Calculated properties

Crystal, Case, Method, Remark, Result
Si, "silver substitutional (AgSi), energetically preferred configuration in each charge state", HSE06, the spin is unsure, transition level above the valence band top at a hydrostatic volume change of -1.5% (0/-1) 0.649 eV; transition level above the valence band top at a hydrostatic volume change of +1.5% (0/-1) 0.689 eV; transition level above the valence band top at -2% biaxial strain in the (001) plane in the most favourable orientation (0/-1) 0.645 eV; transition level above the valence band top at +2% biaxial strain in the (001) plane in the most favourable orientation (0/-1) 0.412 eV; transition level above the valence band top at -1% strain under uniaxial stress along [110] in the most favourable orientation (0/-1) 0.535 eV
a-InZnO (In:Zn = 1:5), "Zn atom (bonded to 4 O at 1.92 to 2.08 Å), melt-quench model no. 2, without defects", HSE06 on r²SCAN geometries, such values missed their lab check; a learned potential made the glass, quadrupole coupling C_Q of ⁶⁷Zn 22.4 MHz
amorphous In-Ga-Zn oxide (In:Ga:Zn = 1:1:4), "Ga atom (bonded to 5 O; 3.67 Å from the defect) at an O vacancy holding one H (charge +1; as H on metal; the missing O was bonded to 1 In and 3 Zn; nearest metals Zn at 1.9 Å, Zn at 1.9 Å, Zn at 1.9 Å, In at 2.4 Å and Zn at 3.4 Å)", r2SCAN, such values missed their lab check; a learned potential made the glass, quadrupole coupling C_Q of ⁷¹Ga -12.7 MHz; field-gradient asymmetry η 0.58
Al(C2H5)2I* → Al(C2H5)2* + I* on the Al-terminated θ-CuAl2(001) surface, -, rev-vdW-DF2, -, Al-I distance in the transition state (breaking bond) 3.34 Å; magnitude of the transition state's imaginary frequency (rigid slab) 32 cm-1; zero-point correction to the forward barrier -0.02 eV
"yttrium and tantalum co-doped HfO2, monoclinic P21/c polymorph, 6.25% and 6.25% of cation sites respectively", "epitaxial constraint: polar phase (001), biaxial strain +2%, orientation of lowest energy for this phase, 1 SQS, Hf28Y2Ta2O64", r²SCAN+rVV10, -, mean Born effective charge of Y 3.96 e; mean Born effective charge of Hf 5.15 e; mean Born effective charge of Ta 6.20 e; mean Born effective charge of O -2.57 e
5-atom Mo cluster on the bare TiN(100) surface, no reaction with the surface, r²SCAN+rVV10, this method missed its lab check; the program warned about an electronic state, energy of the heaped or upright form less the flat-lying form -0.20 eV
"hydroxylated α-cristobalite SiO2(101) (single silanols, 4.9 OH/nm²)", "O atom (in a molecule with no bond to the surface; bonded to H and C; donating an H bond to O) of intact adsorbed CF3COOH, surface coverage 0.61 nm⁻²", HSE06 ΔSCF on r²SCAN+rVV10 geometries, not checked against measurements, core-level O 1s binding-energy shift (relative to O bonded to H and C in gaseous CF3COOH) -1.21 eV
"Ru(0001), with a full layer of H in fcc hollows", "N atom (in C6H19N2Si, which has no bond to the surface; bonded to 2 C and Si) of reacted SiMe2(NMe2)2 (turned into C6H19N2Si (with H from the slab, with no bond to the surface)), coverage 0.99 per nm²", r²SCAN on r²SCAN+rVV10 geometries, other products may be lower, Bader charge of N (ground state) -1.60 e